crystal; space group; case; method; remark; quadrupolar coupling constant of ⁹¹Zr [MHz]; net unpaired spin inside the atomic Voronoi polyhedron [electrons]
monoclinic ZrO2; P21/c; vacancy of Zr, charge -3, spin 1/2, about C1 symmetry, nucleus: Zr with 7 O at 1.96 to 2.32 Å, 4.68 Å from the atom with the most spin; DD-PBE0 on HSE06 geometries; this charge is never the stable one; -40.1; 0.001